Simulation summary

In2Au4AsBi (space group Fmmm), on the lattice of In2Au4SbBi by DFT-HSE06 (remark: doubtful: it relaxed to a cell whose proportions differ from the given one's by over 8%) → density of states within about 0.2 eV of the Fermi level 0.343 states/eV per atom
Ta₂Nb₂CN (space group Pm, No. 6) by DFT-PBEsol → volume 13.5 Å³/atom
Zr₂SnN (space group P6₃/mmc, No. 194) by DFT-PBEsol → theoretical band gap 0.00 eV
SrSnP₂O₈ (space group C2/m, No. 12) by r²SCAN+D3(BJ) → mean electron effective mass 0.63 m_e
NbW₅Mo₂ (space group I4/mmm, No. 139) by DFT-HSE06 → bulk modulus 305 GPa
Hf₃InN₄ (space group Pm3̄m, No. 221) by r²SCAN+SOC → volume 12.0 Å³/atom
Zn₆STe₅ (space group C222, No. 21) by DFT-PBEsol → lowest optical phonon at the zone centre (negative if imaginary) 50.56 cm⁻¹
Ti₂N₂S (space group P3̄m1, No. 164), keeping the Hf₂N₂S lattice by DFT (LDA) → density of states within about 0.2 eV of the Fermi level 0.121 states/eV per atom
MgHg₂ZnSe₄ (space group R3m, No. 160) by DFT-r2SCAN (remark: without LO-TO splitting) → highest zone-center phonon frequency 298 cm-1
Al₂NP (space group P3m1, No. 156), (112̄0) in-plane biaxial strain of -0.8% by DFT-r2SCAN (remark: without LO-TO splitting) → highest zone-center phonon frequency 678 cm-1
MnAgZnIn (space group P4mm, No. 99) by DFT (LDA) → net magnetic moment 0.86 μB/atom
CaPb₂F₆ (space group Immm, No. 71) by N12 → hole mass (harmonic mean over directions) 3.287 m_e